Compound, Symmetry, Method, Remark, Result, lab value
CaMnPH, P4/nmm, HSE06, -, calculated least direct gap 1.59 eV, -
Ag2ScIrO4, P-31m, HSE06, -, calculated least direct gap 2.06 eV; calculated band gap with spin-orbit coupling 1.77 eV; density 8.05 g/cm³; energy above competing phases 78 meV/atom, -
Se5S, C2, HSE06, -, calculated least direct gap 1.98 eV, -
Ca5Al6O14, Cmc21, HSE06, -, calculated least direct gap 6.00 eV, -
WSi2As2P2, R3m, HSE06, -, calculated least direct gap 0.94 eV, -
SnGeO3, R-3, HSE06, -, calculated least direct gap 3.94 eV, -
CuHg2AlTe4, Pmn2_1, HSE06, -, calculated least direct gap 1.01 eV, -
NdAsSe, Amm2, HSE06, 4f levels left out, calculated least direct gap 0.51 eV; calculated band gap with spin-orbit coupling 0.50 eV, -
HfTi2O6, P4_2/mnm, HSE06, -, calculated least direct gap 3.88 eV; calculated band gap with spin-orbit coupling 3.77 eV; density 6.20 g/cm³; energy above competing phases 51 meV/atom, -
Li3LuAt6, C2, HSE06, -, calculated least direct gap 3.73 eV, -
IrAsS, Pbca, HSE06, -, calculated least direct gap 2.56 eV; calculated band gap with spin-orbit coupling 2.44 eV, -
LiVN2, I-42d, HSE06, -, calculated least direct gap 2.68 eV, -
As4S3, P2_13, HSE06, -, calculated least direct gap 3.21 eV, -
GeSi2As, P-3m1, HSE06, -, calculated least direct gap 1.27 eV, -
ordered ZnSe0.75S0.25, P-43m, HSE06, -, calculated least direct gap 2.64 eV, -
Ga8Sn3Te17, P4, HSE06, -, calculated least direct gap 1.30 eV; calculated band gap with spin-orbit coupling 1.05 eV, -
Ge4Te3S, R3m, HSE06, -, calculated least direct gap 0.35 eV, -
LiAlO2, P-4m2, r2SCAN, -, calculated least direct gap 5.56 eV, -
GdVO4, I41/amd, HSE06, -, calculated least direct gap 4.62 eV; density 5.48 g/cm³; energy above competing phases -209 meV/atom, density = 5.47 g/cm³ (single crystal)
MnScGaS4, Pnma, HSE06, -, calculated least direct gap 2.54 eV, -
Bi2BeB2O7, P-42_1m, HSE06, -, calculated least direct gap 3.90 eV, -
LiTiNbO5, Cmc21, HSE06, -, calculated least direct gap 4.42 eV, -
Cs6BeBi2Te, R-3m, HSE06, -, calculated least direct gap 1.59 eV; calculated band gap with spin-orbit coupling 1.10 eV, -
rutile TiO2, P4_2/mnm, HSE06, -, calculated least direct gap 3.39 eV, smallest direct gap = 3.2 eV (rutile)
NH4GeBO4, Pna2_1, HSE06, -, calculated least direct gap 6.33 eV, -
ordered Cd0.5Zn0.5Br2, I4_1cd, HSE06, -, calculated least direct gap 4.00 eV, -
orthorhombic ZnAs, -, HSE06, -, calculated least direct gap 1.37 eV; density 5.91 g/cm³; energy above competing phases 27 meV/atom, -
PO2Cl, Pna2_1, HSE06, -, calculated least direct gap 7.12 eV; density 1.85 g/cm³; energy above competing phases 22 meV/atom, -
GeIrSe, P2_1/c, r2SCAN+rVV10, -, calculated least direct gap 0.91 eV, -
Cs2CuVTe3S, P-1, HSE06, -, calculated least direct gap 1.74 eV; calculated band gap with spin-orbit coupling 1.50 eV, -
Mo2SiO8, C2, HSE06, -, calculated least direct gap 3.12 eV, -
ordered Hf0.25Zr1.75O3S, P2_1, HSE06, -, calculated least direct gap 2.05 eV, -